Computed values

DFT-PBEsol gives wurtzite Al0.75Sc0.25N alloyed with Zn at 8.33% of the metal sites and O at 8.33% of the non-metal sites (zero stress, single Al32Sc12Zn4N44O4 SQS, lowest-energy unconstrained switching path found, 48 f.u. reversed) (remark: not checked against measurements) a switching barrier of 76.9 meV per formula unit.
HSE06 on r2SCAN+rVV10 geometries gives polar orthorhombic (Pca21) ZrO2 with Sc on 6.25% of the cation sites and compensating vacancies on 1.56% of the O sites ((111) film at 0% biaxial strain, one quasi-random Zr30Sc2O63 cell, lowest unconstrained path found for polarization reversal in 32 formula units) (remark: not checked against measurements; its saddle is one of uniform reversal) a switching barrier of 29.1 meV per formula unit.
DFT-PBEsol gives wurtzite AlN with Sc on 33.3% of the cation sites ((0001) film at +3% biaxial strain, one quasi-random Al32Sc16N48 cell, lowest unconstrained path found for polarization reversal in 48 formula units) (remark: not checked against measurements) a switching barrier of 31.0 meV per formula unit.
HSE06 on r2SCAN+rVV10 geometries predicts that polar orthorhombic (Pca21) Hf0.5Zr0.5O2 with Ce on 6.25% of the cation sites ((001) film at +1% biaxial strain, one quasi-random Hf15Zr15Ce2O64 cell, uniform polarization reversal with oxygen crossing the cation planes, through Pbcm) (remark: not checked against measurements) has a switching barrier of 186.5 meV per formula unit.
r2SCAN+rVV10 predicts that wurtzite AlN with 16.7% Y on the cation sublattice (ε = +2% (biaxial), (0001) film, Al40Y8N48 SQS supercell, collective wurtzite-to-wurtzite inversion via the layered-hexagonal geometry) (remark: not checked against measurements) has a switching barrier of 277.3 meV per formula unit and an energy of the reversed state relative to the start, with the dopants left in place of 3.1 meV per formula unit.
r2SCAN+rVV10 gives the polar Pca2₁ phase of ZrO2 with 6.25 cat.% Ti ((111) film, +1% biaxial strain, Zr30Ti2O64 SQS cell, homogeneous polarization switching via the tetragonal phase) (remark: not checked against measurements) a switching barrier of 37.7 meV per formula unit, an energy of the reversed state relative to the start, with the dopants left in place of 5.4 meV per formula unit, a spontaneous polarization (half the charge switched along c) of 48.9 μC/cm² and a spontaneous polarization (normal to the film) of 28.3 μC/cm².
DFT (LDA) gives wurtzite GaN with 33.3% Zn and 16.7% Ta on the cation sublattice (zero external stress, single Ga24Zn16Ta8N48 SQS cell, concerted ferroelectric switching via layered hexagonal geometry) (remark: not checked against measurements) a switching barrier of 201.5 meV per formula unit, an energy of the reversed state relative to the start, with the dopants left in place of -6.6 meV per formula unit and a spontaneous polarization (half the charge switched along c) of 124.7 μC/cm².
DFT (LDA) gives polar orthorhombic (Pca21) ZrO2 with Al on 6.25% of the cation sites and compensating vacancies on 1.56% of the O sites ((111) film at 0% biaxial strain, one quasi-random Zr30Al2O63 cell, uniform polarization reversal with oxygen crossing the cation planes, through Pbcm) (remark: not checked against measurements) a switching barrier of 127.6 meV per formula unit, an energy of the reversed state relative to the start, with the dopants left in place of 14.7 meV per formula unit and a spontaneous polarization (half the charge switched along c) of 71.9 μC/cm².
DFT-PBEsol predicts that polar orthorhombic (Pca21) ZrO2 with Sn on 3.12% of the cation sites and uncompensated vacancies on 3.12% of the O sites (stress-free, one quasi-random Zr31SnO62 cell, uniform polarization reversal with oxygen crossing the cation planes, through Pbcm) (remark: not checked against measurements) has a switching barrier of 120.6 meV per formula unit, an energy of the reversed state relative to the start, with the dopants left in place of 14.3 meV per formula unit and a spontaneous polarization (half the charge switched along c) of 65.6 μC/cm².
DFT-PBEsol gives wurtzite GaN with 41.7% Er on the cation sublattice (zero external stress, single Ga28Er20N48 SQS cell, concerted ferroelectric switching via layered hexagonal geometry) (remark: not checked against measurements) a switching barrier of 166.3 meV per formula unit, an energy of the reversed state relative to the start, with the dopants left in place of -6.6 meV per formula unit and a spontaneous polarization (half the charge switched along c) of 102.9 μC/cm².
DFT-PBEsol predicts that polar orthorhombic (Pca21) ZrO2 with Ge on 6.25% of the cation sites ((111) film at -1% biaxial strain, one quasi-random Zr30Ge2O64 cell, uniform polarization reversal with the polar and spacer layers swapping roles) (remark: not checked against measurements) has a switching barrier of 15.7 meV per formula unit, an energy of the reversed state relative to the start, with the dopants left in place of 0.0 meV per formula unit and a spontaneous polarization (half the charge switched along c) of 47.1 μC/cm².
r2SCAN+rVV10 gives w-Zn0.67Mg0.33O with Na at 4.17% of the metal sites and charge-balancing vacancies at 2.08% of the O sites (zero stress, single Zn30Mg16Na2O47 SQS, lowest-energy unconstrained switching path found, 48 f.u. reversed) (remark: not checked against measurements; its saddle is one of uniform reversal) a switching barrier of 38.2 meV per formula unit.
HSE06 on r2SCAN+rVV10 geometries gives polar orthorhombic (Pca21) ZrO2 with Nb on 3.12% of the cation sites and N on 1.56% of the anion sites (stress-free, one quasi-random Zr31NbO63N cell, uniform polarization reversal through the tetragonal structure) (remark: not checked against measurements) a switching barrier of 37.9 meV per formula unit.
HSE06 on r2SCAN+rVV10 geometries gives wurtzite-type ZnO ((0001) epitaxial film, +2% biaxial strain, polarization reversal of 48 formula units along the lowest path found without constraints) (remark: not checked against measurements) a switching barrier of 53.5 meV per formula unit.
DFT-r2SCAN predicts that ZrO2 (polar orthorhombic, Pca2_1) co-doped with Al on 3.12% and Ga on 3.12% of cation sites, with charge-compensating vacancies on 1.56% of the O sublattice (zero external stress, single Zr30AlGaO63 SQS cell, concerted ferroelectric switching by O migration across the cation layers via Pbcm) (remark: not checked against measurements) has a switching barrier of 135.2 meV per formula unit, an energy of the reversed state relative to the start, with the dopants left in place of 10.1 meV per formula unit and a spontaneous polarization (half the charge switched along c) of 73.9 μC/cm².
DFT-PBEsol gives wurtzite Al0.67Sc0.33N with 8.33% Y on the cation sublattice ((0001) film, equibiaxial strain -3%, one SQS realization (Al28Sc16Y4N48), lowest unconstrained path found for polarization switching in 48 f.u.) (remark: not checked against measurements) a switching barrier of 66.7 meV per formula unit.
DFT (LDA) predicts that polar orthorhombic (Pca21) Hf0.5Zr0.5O2 with La on 3.12% of the cation sites, Sc on 3.12% of the cation sites and compensating vacancies on 1.56% of the O sites (stress-free, one quasi-random Hf15Zr15LaScO63 cell, lowest unconstrained path found for polarization reversal in 32 formula units) (remark: not checked against measurements) has a switching barrier of 32.7 meV per formula unit.
DFT-PBEsol predicts that wurtzite AlN with 33.3% Zn and 16.7% Ta on the cation sublattice (zero stress, single Al24Zn16Ta8N48 SQS, lowest-energy unconstrained switching path found, 48 f.u. reversed) (remark: not checked against measurements) has a switching barrier of 44.7 meV per formula unit.
DFT-PBEsol gives Pca2₁ ZrO2 (stress-free, uniform polarization reversal with oxygen crossing the cation planes, through Pbcm) (remark: not checked against measurements) a switching barrier of 134.8 meV per formula unit and a spontaneous polarization (half the charge switched along c) of 66.2 μC/cm².
DFT-PBEsol gives wurtzite GaN with 25% Mg and 25% Ti on the cation sublattice (zero external stress, single Ga24Mg12Ti12N48 SQS cell, concerted ferroelectric switching via layered hexagonal geometry) (remark: not checked against measurements) a switching barrier of 130.4 meV per formula unit, an energy of the reversed state relative to the start, with the dopants left in place of 14.9 meV per formula unit and a spontaneous polarization (half the charge switched along c) of 118.8 μC/cm².
HSE06 on r2SCAN+rVV10 geometries gives Ga-doped polar orthorhombic Hf0.5Zr0.5O2 (Pca2₁) with Ga on 18.8% of cation sites and charge-compensating vacancies on 4.69% of O sites (zero stress, single Hf13Zr13Ga6O61 SQS, lowest-energy unconstrained switching path found, 32 f.u. reversed) (remark: not checked against measurements) a switching barrier of 87.0 meV per formula unit.
HSE06 on r2SCAN+rVV10 geometries predicts that La-doped polar orthorhombic Hf0.5Zr0.5O2 (Pca2₁) with La on 6.25% of cation sites and charge-compensating vacancies on 1.56% of O sites ((001) film, equibiaxial strain -2%, one SQS realization (Hf15Zr15La2O63), lowest unconstrained path found for polarization switching in 32 f.u.) (remark: not checked against measurements) has a switching barrier of 36.0 meV per formula unit.
DFT (LDA) predicts that wurtzite Al0.75Sc0.25N with Zn on 12.5% of the cation sites and compensating vacancies on 4.17% of the N sites (stress-free, one quasi-random Al30Sc12Zn6N46 cell, lowest unconstrained path found for polarization reversal in 48 formula units) (remark: not checked against measurements) has a switching barrier of 52.1 meV per formula unit.
DFT-r2SCAN gives Sc,Ta-codoped polar orthorhombic HfO2 (Pca2₁) with 12.5% Sc and 12.5% Ta on the cation sites (zero external stress, single Hf24Sc4Ta4O64 SQS cell, concerted ferroelectric switching via tetragonal geometry) (remark: not checked against measurements; the tetragonal structure is distorted) a switching barrier of 79.3 meV per formula unit, an energy of the reversed state relative to the start, with the dopants left in place of -0.4 meV per formula unit and a spontaneous polarization (half the charge switched along c) of 52.5 μC/cm².
HSE06 on r2SCAN+rVV10 geometries predicts that Y:ZrO2 (polar Pca2_1, 12.5% cation substitution, dopants clustered on adjacent sites, compensating vacancies on 3.12% of O sites) (uniform P → −P switching, O through the cation planes via Pbcm, unstressed Zr28Y4O62 cell) (remark: not checked against measurements; the polar phase is strongly distorted) has a switching barrier of 183.4 meV per formula unit.
HSE06 on r2SCAN+rVV10 geometries gives wurtzite Al0.67Sc0.33N with 8.33% Ga on the cation sublattice ((0001) film, equibiaxial strain +2%, one SQS realization (Al28Sc16Ga4N48), lowest unconstrained path found for polarization switching in 48 f.u.) (remark: not checked against measurements) a switching barrier of 56.4 meV per formula unit.
DFT-r2SCAN gives wurtzite AlN with 8.33% Gd on the cation sublattice (zero stress, single Al44Gd4N48 SQS, lowest-energy unconstrained switching path found, 48 f.u. reversed) (remark: not checked against measurements) a switching barrier of 68.2 meV per formula unit.
DFT-PBEsol predicts that Y,Ta-codoped polar orthorhombic HfO2 (Pca2₁) with 6.25% Y and 6.25% Ta on the cation sites (zero external stress, single Hf28Y2Ta2O64 SQS cell, concerted ferroelectric switching via tetragonal geometry) (remark: not checked against measurements) has a switching barrier of 65.1 meV per formula unit, an energy of the reversed state relative to the start, with the dopants left in place of -3.3 meV per formula unit and a spontaneous polarization (half the charge switched along c) of 53.8 μC/cm².
r2SCAN+rVV10 predicts that Gd,Nb-codoped polar orthorhombic ZrO2 (Pca2₁) with 6.25% Gd and 6.25% Nb on the cation sites (zero stress, single Zr28Gd2Nb2O64 SQS, lowest-energy unconstrained switching path found, 32 f.u. reversed) (remark: not checked against measurements) has a switching barrier of 25.4 meV per formula unit.
r2SCAN+rVV10 gives the polar Pca2₁ phase of ZrO2 with 25 cat.% Sn (stress-free boundary conditions, one quasirandom Zr24Sn8O64 simulation cell, whole-cell polarization switching that swaps polar and spacer layers) (remark: not checked against measurements) a switching barrier of 15.1 meV per formula unit, an energy of the reversed state relative to the start, with the dopants left in place of -5.6 meV per formula unit and a spontaneous polarization (half the charge switched along c) of 36.8 μC/cm².
DFT (LDA) predicts that wurtzite AlN with Nd on 16.7% of the cation sites (stress-free, one quasi-random Al40Nd8N48 cell, uniform polarization reversal through the layered hexagonal structure) (remark: not checked against measurements) has a switching barrier of 255.7 meV per formula unit, an energy of the reversed state relative to the start, with the dopants left in place of 10.1 meV per formula unit and a spontaneous polarization (half the charge switched along c) of 122.7 μC/cm².
HSE06 on r2SCAN+rVV10 geometries gives wurtzite AlN with 33.3% Ga on the cation sublattice (zero stress, single Al32Ga16N48 SQS, lowest-energy unconstrained switching path found, 48 f.u. reversed) (remark: not checked against measurements) a switching barrier of 97.6 meV per formula unit.